1. Ga6AlP2As5 (Cm), Se substituting for P (next to 1 Al and 3 Ga), 1 in 6: HSE06 calculated maximum gap around the Fermi energy 1.655 eV, calculated energy separation between the highest filled and lowest empty states 0.000 eV
2. trigonal HfPd$_3$Ga$_2$ (P$\bar{3}$m1, No. 164), neutral V$_{\mathrm{Ga}}$ (next to 3 Ga, 3 Hf and 8 Pd), relative to the pure elements, supercell of 36 atoms: rMS-RPBEl (remark: doubtful: it includes the strain energy of another functional's geometry) defect formation enthalpy ΔH$_f$ 1.4 eV
3. Zr3Pt4Si4 (Immm), neutral Si-on-Zr antisite (13-fold site), 33-atom cell, from the pure elements: HSE06 (remark: doubtful: it includes the strain energy of another functional's geometry) defect formation enthalpy ΔH$_f$ 4.3 eV
4. rhombohedral MgPb$_4$S$_2$Se$_3$ (11$\bar{2}$0) surface (R3m, No. 160), 8.3 Å thin film: r2SCAN+rVV10 (remark: doubtful: the cells may differ in a second way, such as a distortion that only some of them made, so their differences needn't come from the stated change) calculated direct band gap 1.838 eV
5. trigonal ordered Hg$_{0.125}$Zn$_{0.875}$S$_{0.5}$Te$_{0.5}$ (P3m1, No. 156), neutral V$_{\mathrm{S}}$ (site 4 of 4), periodic cell with 48 atoms: r2SCAN calculated maximum gap around the Fermi energy 0.227 eV, calculated energy separation between the highest filled and lowest empty states 0.227 eV
6. rhombohedral Au$_3$In$_3$Sb (0001) surface (R$\bar{3}$, No. 148), 11.2 Å thin film: HSE06 (remark: doubtful) near-Fermi-level density of states (DOS, window half-width ≈ 0.2 eV) 0.329 states/eV per atom
7. orthorhombic InGa$_2$Sb$_3$ (010) surface (Cmc2$_1$, No. 36), 11.4 Å thin film: r2SCAN+D4+SOC calculated direct band gap 0.715 eV
8. tetragonal UCu$_2$Si$_2$ (P4/nmm, No. 129), neutral V$_{\mathrm{Cu}}$ (4-fold site), periodic cell with 30 atoms: PBEsol near-Fermi-level density of states (DOS, window half-width ≈ 0.4 eV) 1.398 states/eV per atom, spin polarisation in the vicinity of the Fermi level 69.18 %, total spin moment m$_s$ of the cell 12.38 μ_B, largest local spin magnetic moment μ$_{spin}$ 1.866 μ_B
9. tetragonal Ta$_3$W$_2$Mo (P4/mmm, No. 123): SCAN+rVV10 (remark: doubtful: it includes the strain energy of another functional's geometry) formation energy per atom -0.1 eV atom⁻¹
10. trigonal CuI (P$\bar{3}$m1, No. 164), sheet, 1 ML: r2SCAN+D3(BJ) hole eff. mass (directional harmonic avg.) 0.577 m0
11. Hf4CuS8 (I-4m2), neutral S vacancy (3-fold site), 26-atom cell: r2SCAN (remark: doubtful: the cell's symmetry or starting geometry may have kept it from a lower structure) near-Fermi-level density of states (DOS, window half-width ≈ 0.4 eV) 0.398 states/eV per atom
12. Au3SnSb2 (I4/mmm), (100) surface, 8.0 Å film: PBEsol surface energy σ 0.7 J m-2
13. hexagonal MnAl$_5$ (P6$_3$22, No. 182), neutral V$_{\mathrm{Mn}}$, periodic cell with 36 atoms: PBEsol near-Fermi-level density of states (DOS, window half-width ≈ 0.4 eV) 0.421 states/eV per atom, total spin moment m$_s$ of the cell 0.002 μ_B, largest local spin magnetic moment μ$_{spin}$ 0.002 μ_B
14. orthorhombic Y$_2$HfO$_5$ (001) surface (Cmcm, No. 63), 10.8 Å thin film: vdW-DF-C09 EA 1.1 eV
15. tetragonal ZrCoPt$_2$ (P4/mmm, No. 123): SOGGA near-Fermi-level density of states (DOS, window half-width ≈ 0.4 eV) 0.627 states/eV per atom, spin polarisation in the vicinity of the Fermi level -60.21 %, largest local spin magnetic moment μ$_{spin}$ 0.895 μ_B
16. triclinic Na$_2$SVO$_4$F$_3$ (P$\bar{1}$, No. 2), neutral Vac$_{\mathrm{Na}}$ (next to 2 F and 5 O), periodic cell with 44 atoms: r2SCAN+rVV10 total spin moment m$_s$ of the cell 7 μ_B, largest local spin magnetic moment μ$_{spin}$ 1.508 μ_B
17. RuIr2Co (I-4m2), neutral Ir vacancy (site 1 of 2), 32-atom cell: r2SCAN mean radial displacement of the defect's first coordination shell (positive outward) -0.046 Å, largest atomic shift in the host crystal 0.060 Å
18. monoclinic ordered Cd$_{0.2}$Hg$_{0.4}$Zn$_{0.4}$Te (C2, No. 5): r2SCAN+D4 m$_e$* 0.06 m0
19. WMo3S4Se4 (Pmm2), neutral Se-on-Mo antisite (site 1 of 3), 24-atom cell, from the pure elements: HSE06 (remark: doubtful: it includes the strain energy of another functional's geometry) defect formation enthalpy ΔH$_f$ 6.5 eV
20. tetragonal Sr$_4$Bi$_2$S (I4/mmm, No. 139): LDA average volume per atom 36 A^3/atom
21. triclinic TaW$_3$S$_7$Te (P1, No. 1), Br$_{\mathrm{S}}$ (site 3 of 7), 1 out of 14: HSE06+D3(BJ) ΔE$_{sub}$ 0.2 eV
22. monoclinic ordered Sb$_2$S$_{1.5}$Te$_{1.5}$ (P2/m, No. 10): LDA (remark: doubtful: it includes the strain energy of another functional's geometry) formation energy per atom -0.2 eV atom⁻¹
23. TiTaB3 (Cmcm), (001) surface, 6.1 Å film: optB88-vdW work function Φ 4.2 eV
24. orthorhombic InGa$_2$Al$_3$As$_6$ (Pmm2, No. 25): r2SCAN lattice parameter along the a axis 4.059 Å, length of lattice vector b 12.19 Å, lattice parameter c 5.748 Å